Simulation summary

Mg–Rb pair (neutral atoms, isolated), pair energy minus the sum of the isolated-atom energies, lowest state found by scalar-relativistic Hartree-Fock (remark: not checked against measurements) => pair potential V(r) at r = 0.5 Å 942.8 eV, pair potential V(r) at r = 0.6 Å 546.4 eV, pair potential V(r) at r = 0.7 Å 323.9 eV, pair potential V(r) at r = 0.8 Å 204.5 eV, pair potential V(r) at r = 0.9 Å 137.5 eV, pair potential V(r) at r = 1 Å 96.62 eV
pristine TiN (100) facet, Zr atom (bonded to 4 N, and to N of the surface) of intact adsorbed Zr(NMe2)4, adsorbate coverage of 0.86 per nm² by RPBE ΔSCF on r2SCAN+rVV10 geometries (remark: not checked against measurements; less sure for a transition metal in a compound) => core-level Zr 3d5/2 binding-energy shift (relative to Zr bonded to 4 N in gaseous Zr(NMe2)4, after adding the adsorbate-free surface's work function) -2.08 eV
ZrP [#225], r2SCAN lattice parameters and atomic positions by r2SCAN with spin–orbit coupling => ballistic conductance per unit area across the (001) plane 0.698 ×10¹⁵ S/m², ballistic conductance per unit area across the (110) plane 0.795 ×10¹⁵ S/m², ballistic conductance per unit area across the (111) plane 0.837 ×10¹⁵ S/m²
NH2NH* dissociation to NH2N* + H* at the (0001) surface of ruthenium by harmonic transition-state theory on r2SCAN+rVV10//rev-vdW-DF2 (remark: the same calculation in rev-vdW-DF2 missed its lab check on barriers) => log10(k1/s⁻¹), forward step, T = 200 °C 1.2, log10(k1/s⁻¹), forward step, T = 300 °C 3.4, log10(k1/s⁻¹), forward step, T = 400 °C 4.9, log10 of the reverse rate constant in s⁻¹ at 300 °C, per site at unit coverages -0.6